Simulation summary

| Formula | System | Functional | Remark | Thermochemical threshold Eth(0 K) [eV] |
|---|---|---|---|---|
| gas-phase ion-pair process e⁻ + SiF3(OH) → SiF3⁺ + OH⁻ + e⁻ | - | r2SCAN-D4//ωB97X-D3(BJ) | not checked against measurements | 13.33 |
| gas-phase DEA reaction AsH2I + e⁻ → AsHI⁻ + H | - | CCSD(T)//ωB97X-D3(BJ) | not checked against measurements | 1.18 |
| the gas-phase dissociative ionization e⁻ + CF2=CFCH=CH2 → CF2CFCHCH + H⁺ + 2 e⁻ | parent molecule: 1,1,2-trifluoro-1,3-butadiene | PBE0-D3(BJ)//ωB97X-D3(BJ) | - | 18.32 |
| formation of [SiH2]⁻ together with rearranged [NiPr2]⁺ by electron impact on SiH2(NiPr2)(g) | - | B2GP-PLYP-D3(BJ)//ωB97X-D3(BJ) | not checked against measurements | 7.03 |
| dissociative electron attachment to gas-phase MoO(NH2) forming NH2⁻ and MoO | - | r2SCAN-D4//ωB97X-D3(BJ) | not checked against measurements | 3.36 |
| the gas-phase dissociative ionization e⁻ + BOBr → BBr⁺ + O + 2 e⁻ | - | B2GP-PLYP-D3(BJ)//ωB97X-D3(BJ) | not checked against measurements | 17.87 |
| the gas-phase dissociative ionization e⁻ + CH2FCHF2 → CHF2⁺ + CH2F + 2 e⁻ | parent molecule: 1,1,2-trifluoroethane | B2GP-PLYP-D3(BJ)//ωB97X-D3(BJ) | this method's mean absolute error is over its lab check's limit | 12.59 |
| gas-phase DEA reaction RuHF + e⁻ → RuH⁻ + F | - | ωB97M-V//ωB97X-D3(BJ) | not checked against measurements; a ground state's spin is unsure; spin-contaminated | 3.71 |
| gas-phase dissociative electron attachment e⁻ + CuH(hfac) → CuH⁻ + hfac | hfac: hexafluoroacetylacetonato | PBE0-D3(BJ)//ωB97X-D3(BJ) | not checked against measurements | 2.38 |
| gas-phase dissociative electron attachment e⁻ + SiCl3(dmp) → SiCl3 + dmp⁻ | dmp: 3-dimethylaminopropyl | B2GP-PLYP-D3(BJ)//ωB97X-D3(BJ) | not checked against measurements | 3.97 |
| electron-induced heterolytic cleavage WFCl → WF⁺ + Cl⁻ in the gas phase | - | B2GP-PLYP-D3(BJ)//ωB97X-D3(BJ) | not checked against measurements; a ground state's spin is unsure | 9.43 |
| gas-phase dissociative electron attachment e⁻ + Al(NEt2)2 → Al(NEt2) + NEt2⁻ | - | B2GP-PLYP-D3(BJ)//ωB97X-D3(BJ) | not checked against measurements | 1.32 |
| dissociative electron attachment to gas-phase AlH(NH2)2 producing AlH(NH2)⁻ and NH2 | - | CCSD(T)//ωB97X-D3(BJ) | not checked against measurements | 3.61 |
| dissociative electron attachment to gas-phase Ni(O2CH)2 producing Ni(O2CH)⁻ and O2CH | - | PBE0-D3(BJ)//ωB97X-D3(BJ) | not checked against measurements; a ground state's spin is unsure | 3.14 |
| the gas-phase dissociative electron attachment e⁻ + CHF2OCH3 → CH3OCHF⁻ (rearranged) + F | parent molecule: difluoromethyl methyl ether | CCSD(T)//ωB97X-D3(BJ) | not checked against measurements | 2.31 |
| the gas-phase ion-pair formation e⁻ + GeHMeCl → GeHMe⁺ + Cl⁻ + e⁻ | - | B2GP-PLYP-D3(BJ)//ωB97X-D3(BJ) | not checked against measurements | 7.91 |
| dissociative electron attachment to gas-phase CH2OH producing CH2⁻ and OH | parent molecule: hydroxymethyl radical | ωB97M-V//ωB97X-D3(BJ) | not checked against measurements | 3.91 |
| the gas-phase dissociative ionization e⁻ + TeCl(OMe) → Te(OMe) + Cl⁺ + 2 e⁻ | - | CCSD(T)//ωB97X-D3(BJ) | not checked against measurements | 15.62 |
| the gas-phase ion-pair formation e⁻ + Si2H3 → SiH2⁻ + SiH⁺ + e⁻ | parent molecule: disilenyl radical | PBE0-D3(BJ)//ωB97X-D3(BJ) | not checked against measurements | 9.51 |
| dissociative ionization of gas-phase RuO3F by electron impact to give RuO3⁺ + F + 2e⁻ | - | PBE0-D3(BJ)//ωB97X-D3(BJ) | not checked against measurements; the double hybrid and the other functionals disagree | 13.95 |
| the gas-phase ion-pair formation e⁻ + AlHMeCl → AlHCl⁺ + CH3⁻ + e⁻ | - | ωB97M-V//ωB97X-D3(BJ) | not checked against measurements | 10.88 |
| gas-phase ion-pair formation e⁻ + CS → C⁻ + S⁺ + e⁻ | - | ωB97M-V//ωB97X-D3(BJ) | not checked against measurements | 16.41 |
| the gas-phase dissociative electron attachment e⁻ + ScCl2(NHMe) → ScCl2⁻ + NHMe | - | r2SCAN-D4//ωB97X-D3(BJ) | not checked against measurements | 2.60 |
| gas-phase dissociative electron attachment e⁻ + Si2Me6 → SiMe3⁻ + SiMe3 | - | ωB97M-V//ωB97X-D3(BJ) | not checked against measurements | 2.57 |
| the gas-phase dissociative ionization e⁻ + InHBr → InH⁺ + Br + 2 e⁻ | - | B2GP-PLYP-D3(BJ)//ωB97X-D3(BJ) | not checked against measurements | 10.14 |
| gas-phase ion-pair formation e⁻ + WF5(NEtMe) → WF4(NEtMe)⁺ + F⁻ + e⁻ | - | B2GP-PLYP-D3(BJ)//ωB97X-D3(BJ) | not checked against measurements | 8.74 |
| gas-phase DEA reaction C6HF5 + e⁻ → C6F5⁻ + H | parent molecule: pentafluorobenzene | B2GP-PLYP-D3(BJ)//ωB97X-D3(BJ) | not checked against measurements | 1.86 |
| the gas-phase dissociative ionization e⁻ + GaCl(NMe2) → Ga(NMe2) + Cl⁺ + 2 e⁻ | - | PBE0-D3(BJ)//ωB97X-D3(BJ) | not checked against measurements | 15.51 |
| gas-phase dissociative electron attachment e⁻ + SiMe2(NH2) → SiMe2 + NH2⁻ | - | CCSD(T)//ωB97X-D3(BJ) | not checked against measurements | 2.67 |
| electron-induced heterolytic cleavage AsHBr2 → AsBr2⁺ + H⁻ in the gas phase | - | PBE0-D3(BJ)//ωB97X-D3(BJ) | not checked against measurements | 10.47 |
| electron-induced heterolytic cleavage CaI2 → CaI⁺ + I⁻ in the gas phase | - | r2SCAN-D4//ωB97X-D3(BJ) | not checked against measurements | 6.60 |
| the gas-phase dissociative ionization e⁻ + AlCl(OSiH3) → AlCl⁺ + SiH3O + 2 e⁻ | - | PBE0-D3(BJ)//ωB97X-D3(BJ) | not checked against measurements | 12.78 |